According to GGA-PBEsol, Fe5Si [P-3m1] (under biaxial strain of +1% in the (0001) plane) has an energy relative to the unstrained cell of 2.896 meV/atom and a mean in-plane stress, positive in tension of 4.678 GPa.
According to PET-OMAD-S (machine-learned potential), HfCuIr2Co2Al2 [P-4m2] (+3% (001) biaxial strain, out-of-plane dimension fixed) has an energy relative to the unstrained cell of 29.66 meV/atom and a mean in-plane stress, positive in tension of 11.22 GPa.
At the MACE-MPA-0+D3(BJ) (machine-learned potential) level, InF3 [R-3c] (under biaxial strain of -3% in the (0001) plane) shows an energy relative to the unstrained cell of 2.409 meV/atom and a mean in-plane stress, positive in tension of -0.903 GPa.
According to PET-OMat-S (machine-learned potential), HfMnC [P-62m] (under biaxial strain of -1.6% in the (0001) plane) has an energy relative to the unstrained cell of 9.188 meV/atom and a mean in-plane stress, positive in tension of -8.141 GPa.
At the PET-OMat-S (machine-learned potential) level, Sr2RhCoSi2 [P-4m2] (under biaxial strain of +1.2% in the (001) plane) shows an energy relative to the unstrained cell of -2.970 meV/atom and a mean in-plane stress, positive in tension of 1.041 GPa.
At the PET-MAD-S 1.6 (machine-learned potential) level, Fr9Bi2Sb [Immm] (-2.25% biaxial strain in the (010) plane, other dimensions held) (remark: doubtful: it relaxed to a cell whose proportions differ from the given one's by over 8%) shows an energy relative to the unstrained cell of 5.867 meV/atom and a mean in-plane stress, positive in tension of -0.714 GPa.
At the GGA-PBEsol level, LiF2H [R-3m] (under biaxial strain of +4.5% in the (11-20) plane) shows an energy relative to the unstrained cell of 14.51 meV/atom and a mean in-plane stress, positive in tension of 5.723 GPa.
At the PET-OMAD-S (machine-learned potential) level, Ag2Te3 [Fdd2] (+5.4% shear strain between [001] and [100]) shows an energy relative to the unstrained cell of 3.962 meV/atom and a shear stress of 0.816 GPa.
According to PET-OMat-S (machine-learned potential), W2S3 [P21/m] (+0.5% biaxial strain in the (001) plane) has an energy relative to the unstrained cell of 0.484 meV/atom and a mean in-plane stress, positive in tension of 0.948 GPa.
According to SevenNet-l3i5 (machine-learned potential), Fe5Si7 [I4mm] (under biaxial strain of -3% in the (001) plane) has an energy relative to the unstrained cell of 18.25 meV/atom and a mean in-plane stress, positive in tension of -8.217 GPa.
According to rVV10, MnIrCoAl [P4/nmm] (+2.4% uniaxial deformation along [001]) has an energy relative to the unstrained cell of 3.183 meV/atom and a uniaxial stress, positive in tension of 3.240 GPa.
At the vdW-DF3-opt1 level, vacancy-ordered double perovskite Cs2PtCl6 [Fm-3m] (-0.8% uniaxial strain along [110]) shows an energy relative to the unstrained cell of 0.227 meV/atom and a uniaxial stress, positive in tension of -0.220 GPa.
According to MACE-MPA-0 (machine-learned potential), A15 Mo3Pt [Pm-3n] (under biaxial strain of +2% in the (001) plane) has an energy relative to the unstrained cell of 17.34 meV/atom and a mean in-plane stress, positive in tension of 8.524 GPa.
At the GFN1-xTB (tight binding) level, CoPtNi2Si4 [Pm] (-1% uniaxial strain along [100]) (remark: doubtful: it relaxed to a cell whose proportions differ from the given one's by over 8%) shows an energy relative to the unstrained cell of 0.518 meV/atom and a uniaxial stress, positive in tension of -1.203 GPa.
At the DFT-LDA level, Ne [Im-3m] (+3% biaxial strain in the (001) plane, other dimensions held) shows an energy relative to the unstrained cell of -0.754 meV/atom and a mean in-plane stress, positive in tension of 0.514 GPa.
At the PET-OMAD-S (machine-learned potential) level, Al3Ga3S6TeSe2 [Cm] (under biaxial strain of +1% in the (001) plane) shows an energy relative to the unstrained cell of 1.035 meV/atom and a mean in-plane stress, positive in tension of 0.725 GPa.
At the r²SCAN level, YScCu2O4 [P-3m1] (under biaxial strain of -3.6% in the (0001) plane) shows an energy relative to the unstrained cell of 26.27 meV/atom and a mean in-plane stress, positive in tension of -8.371 GPa.
According to PET-OMat-S (machine-learned potential), tetragonal InTe [I4/mcm] (+2.4% uniaxial deformation along [001]) has an energy relative to the unstrained cell of 2.279 meV/atom and a uniaxial stress, positive in tension of 0.892 GPa.
According to CHGNet 0.3.0 (machine-learned potential), B2 VRu (-1.2% uniaxial deformation along [111]) has an energy relative to the unstrained cell of 0.103 meV/atom and a uniaxial stress, positive in tension of -0.077 GPa.
At the GGA-PBEsol level, RhSb2 [P2_1/c] (+2.4% strain along the [100] axis, no transverse cell relaxation) shows an energy relative to the unstrained cell of 7.334 meV/atom and a uniaxial stress, positive in tension of 4.618 GPa.
At the PET-OMAD-S (machine-learned potential) level, ZrTiTa2N4 [Pmm2] (under biaxial strain of -2% in the (001) plane) shows an energy relative to the unstrained cell of 14.98 meV/atom and a mean in-plane stress, positive in tension of -11.67 GPa.
At the GGA-PBEsol level, NaBiTi2O6 [R3] (under biaxial strain of +2.4% in the (0001) plane) shows an energy relative to the unstrained cell of 12.64 meV/atom and a mean in-plane stress, positive in tension of 7.274 GPa.
According to DFT-LDA, tetragonal WO3 [P4/nmm] (+6.75% [100]/[001] shear strain) has an energy relative to the unstrained cell of 12.18 meV/atom and a shear stress of 4.264 GPa.
According to GGA-PBEsol, cubic double perovskite Ba2UZnO6 (under biaxial strain of +4.5% in the (001) plane) has an energy relative to the unstrained cell of 24.55 meV/atom and a mean in-plane stress, positive in tension of 5.413 GPa.